Calculated properties

compound & space group & case & theory & result \\
\hline
ordered TiSbTe0.5Se0.5 & Imm2 & at 0.5 GPa & DFT-PBEsol & D(E) averaged from about 0.2 eV below to about 0.2 eV above E_F 0.193 states/eV per atom \\
BaYFeNiO5 & P4mm & - & vdW-DF & D(E) averaged from about 0.2 eV below to about 0.2 eV above E_F 0.395 states/eV per atom; spin polarisation near the Fermi level -19.84 %; largest local magnetic moment (spin contribution) 3.580 μB \\
Hf2Ti2NbN5 & R-3m & - & DFT (LDA) & D(E) averaged from about 0.2 eV below to about 0.2 eV above E_F 0.347 states/eV per atom \\
Ti2Co3Sn2 & R3m & - & BEEF-vdW & D(E) averaged from about 0.2 eV below to about 0.2 eV above E_F 0.605 states/eV per atom; spin polarisation near the Fermi level 96.33 %; largest local magnetic moment (spin contribution) 0.706 μB \\
Fe8PtNi & P3m1 & - & DFT-r2SCAN & D(E) averaged from about 0.2 eV below to about 0.2 eV above E_F 1.041 states/eV per atom; spin polarisation near the Fermi level -73.15 %; largest local magnetic moment (spin contribution) 2.960 μB \\
Pt2Ag & I4/mmm & - & vdW-DF-cx & D(E) averaged from about 0.2 eV below to about 0.2 eV above E_F 1.154 states/eV per atom; Fermi velocity averaged over the Fermi surface 3.361 10⁵ m/s \\
MgRh4CoGa2 & P4/mmm & +1.2% shear strain between [001] and [110] & DFT-HSE06 & D(E) averaged from about 0.2 eV below to about 0.2 eV above E_F 0.290 states/eV per atom; spin polarisation near the Fermi level -12.30 %; largest local magnetic moment (spin contribution) 2.472 μB \\
Ag7Ga & Fmmm & - & DFT-PBEsol & D(E) averaged from about 0.2 eV below to about 0.2 eV above E_F 0.279 states/eV per atom; polycrystalline shear modulus in the Voigt-Reuss-Hill approximation 24.58 GPa; isotropic Young's modulus in the Voigt–Reuss–Hill (VRH) scheme 68.90 GPa; Poisson's ratio (Hill) 0.401; polycrystalline longitudinal sound velocity 3.792 km/s; transverse elastic wave velocity in the polycrystal 1.540 km/s \\
Ti4Mo & I4/m & +1% uniaxial strain along [100] & DFT-PBEsol & D(E) averaged from about 0.2 eV below to about 0.2 eV above E_F 1.548 states/eV per atom; elastic strain energy 0.411 meV/atom; uniaxial tensile stress (negative in compression) 1.090 GPa \\
Al3GeN & Pm-3m & at 12 GPa & r²SCAN+SOC & D(E) averaged from about 0.2 eV below to about 0.2 eV above E_F 0.273 states/eV per atom \\
LaZnSi2 & P21/m & - & DFT-r2SCAN & D(E) averaged from about 0.2 eV below to about 0.2 eV above E_F 0.327 states/eV per atom \\
Hf2CrZn & P4/mmm & - & AM05 & D(E) averaged from about 0.2 eV below to about 0.2 eV above E_F 0.988 states/eV per atom; Fermi velocity averaged over the Fermi surface 3.035 10⁵ m/s \\